Calculated properties

| crystal | system | method | remark | result |
|---|---|---|---|---|
| amorphous phase of InGaZnO₄ (270 K/ps quench) | O atom (bonded to 3 In and 1 Zn; 2.96 Å from the defect) at an O vacancy with one H 4.6 Å away (charge +1; as H on metal; the missing O was bonded to 1 In and 3 Zn; the metals nearest to the vacant site are Zn at 1.9 Å, Zn at 2.3 Å, In at 2.6 Å, Zn at 2.9 Å and Ga at 3.2 Å) | LAK on r2SCAN geometries | such values missed their lab check; a learned potential made the glass; includes a lasting rearrangement of the glass | C_Q(¹⁷O) -1.84 MHz |
| (2×1)-O on W(110), 0.5 ML, threefold hollow adsorption | band of the symmetric W-N stretch of N bonded to two C and two W (mixed with the torsion of CH3 bonded to N; one mode per cell) at the reacting site after the step SiMe3(NMe2) → SiMe3* + NMe2*, cell covering 1.1 square nanometres | rev-vdW-DF2 | not checked against measurements; the product may have lower forms | IIR per cell (E ⊥ surface) 0.4 km/mol |